Calculated properties

Al substituting for Ti at the Σ5 (310)[001] symmetric tilt grain boundary in rock-salt TiN, substituting for Ti 3.3 Å from the boundary plane, one solute atom per 0.57 nm² / DFT (r2SCAN) (remark: not checked against measurements) / ΔE$_{seg}$ from a substitutional site in bulk TiN (negative = attractive) 0.33 eV